amorphous InGaZnO4 cooled from the melt at 3 K/ps, Ga atom (neighbours O at 1.86, 1.86, 2.10 and 2.12 Å; H at 1.61 Å; nearest metal Zn at 3.09 Å; 1.5 Å from the defect) at an O vacancy holding one H (charge +1; as H on metal; the missing O was bonded to 1 In and 2 Ga; nearest metals Ga at 1.5 Å, Ga at 2.0 Å, In at 2.5 Å, In at 3.2 Å and Ga at 3.6 Å) | LAK on r2SCAN geometries (remark: such values missed their lab check; a learned potential made the glass; includes a lasting rearrangement of the glass) | ⁷¹Ga quadrupole coupling constant (C_Q) 19.1 MHz | η_Q 0.46